Calculated properties

Calculations on Co2In3 (space group P-3m1) with hybrid DFT (HSE06) (remark: doubtful) yield a shear modulus (Hill average) of 31.08 GPa, a Young's modulus (Hill average) of 79.95 GPa, an elastic constant C11 of 112.5 GPa, an elastic constant C12 of 46.79 GPa, an elastic constant C13 of 28.93 GPa and an elastic constant C33 of 126.5 GPa.
Calculations on RuAl7 (space group Cmmm) with PET-MAD-S 1.6 (machine-learned potential) yield a bulk modulus of 101 GPa.
With DFT (r2SCAN), we obtain for ordered CdSiP0.5Sb0.5As (space group C2) (+1% uniaxial strain along [010]) (remark: without LO-TO splitting) a top optical phonon of 446 cm⁻¹.
Calculations on Y2Pt2In (space group Immm) with DFT (r2SCAN) yield a density of states within about 0.2 eV of the Fermi level of 0.522 states/eV per atom.
With rSCAN, we obtain for Se5S3 (space group P1) (remark: doubtful: it includes the strain energy of another functional's geometry) an energy of formation of 0.04 eV per atom.
With DFT (PBEsol), we obtain for Y4N2O3 (space group C2/m) a bulk modulus of 124 GPa.
With rVV10, we obtain for ordered Hf1.5Zr0.5VN3 (space group P-6m2) (on the lattice of Hf3ZrNb2N6) a density of states within about 0.4 eV of the Fermi level of 0.588 states/eV per atom.
Calculations on C16 Zr2Ni (space group I4/mcm) (+2.25% uniaxial strain along [110], other dimensions held) with hybrid DFT (HSE06) yield a lowest optical phonon at the zone centre (negative if imaginary) of 118.7 cm⁻¹.
Calculations on Rh2Ni2Mg3In (space group Fmmm) (+3% biaxial strain in the (100) plane) with DFT (r2SCAN) yield a volume of 15.1 Å³ per atom.
With DFT (r2SCAN), we obtain for Al4NP3 (space group Amm2) a volume of 17.5 Å³ per atom.
With DFT (r2SCAN), we obtain for WSn3S6Te2 (space group P3m1) (on the lattice of WMo3S6Te2) a calculated band gap of 0.00 eV.
With HISS, we obtain for CaScCu2Pb2 (space group P-3m1) a density of states within about 0.2 eV of the Fermi level of 0.336 states/eV per atom.